Compound	Symmetry	System	Theory	Remark	EA [eV]	experiment
zinc-blende MgSe	-	(110) facet, 6.3 Å thick	GGA-PBEsol	-	3.4	-
PbCdS2	R-3m	(11-20) facet, 4.0 Å thick	GGA-PBEsol	-	3.2	-
BP	R-3m	(11-20) facet, 9.7 Å thick	GGA-PBE	-	4.9	-
GaAs	-	film, in (10-10) orientation,, ca. 10 Å thick, outermost arsenic exchanged for nitrogen	HSE06@PBE	-	4.5	-
ordered Mg0.75Zn0.25O	P4/mmm	(110) facet, 8.5 Å thick	HSEsol	-	1.8	-
HfSnO4	-	film, in (010) orientation,, thickness ≈ 10 Å, indexed as {110} in the underlying tetragonal cell	GGA-PBE	-	5.5	-
B3 AlAs	-	(110) facet, 10.0 Å thick	r2SCAN+D3(BJ)	-	4.4	AlAs (F-43m): electron affinity 3.5 eV (approximate value)
LiAsSe2	C2/m	(110) facet, 16.3 Å thick	HSE06+D3(BJ)	-	4.8	-
norsethite BaMgC2O6	R-3m	(11-20) facet, 10.1 Å thick	GGA-PBEsol	-	2.7	-
GeSi2C2Sn	Cm	(010) facet, 6.9 Å thick	r²SCAN	-	4.5	-
zinc-blende CuCl	F-43m	(110) facet, 17.3 Å thick	PBE+D3(BJ)	doubtful: the cells may differ in a second way, such as a distortion that only some of them made, so their differences needn't come from the stated change	3.8	-
Bi3SbSe4Te2	-	ultrathin sheet	GGA-PBE	-	4.8	-
AgInTe2	R3m	(11-20) surface, 7.0 Å film	GGA-PBE	-	4.5	-
NaAlO2	Pna21	(010) surface, 3.5 Å film	SCAN	-	2.5	-
BN	-	Ge substitutional on B (Ge_B) in a sheet, substituted fraction x = 1/16	GGA-PBE	doubtful	4.1	-
Sn3SSe5	-	ultrathin sheet	GGA-PBEsol	doubtful	5.2	-
B1 YN	-	(001) facet, 7.4 Å thick	DFT-LDA	-	3.3	-
PbSnTe2	P4/mmm	(110) facet, 9.7 Å thick	HSE06@PBE	-	3.7	-
rock-salt AgCl	Fm-3m	(001) surface, 11.2 Å film	DFT-LDA	-	5.2	AgCl (Fm-3m): electron affinity 3 eV
Ba3GaN3	-	film, in (0001) orientation,, thickness ≈ 8 Å, indices referred to the ordered cell	GGA-PBE	-	2.3	-
GaAlTeO6	P-421m	(100) facet, 9.1 Å thick	GGA-PBE	-	6.6	-
Zn5S3Te2	C2	(100) surface, 17.8 Å film	GGA-PBE	-	4.0	-
In2Ga2SeSTe2	-	ultrathin sheet	GGA-PBE	doubtful	3.9	-
Li4AgCuSb2	R3m	(11-20) facet, 11.5 Å thick	vdW-DF-C09	-	3.3	-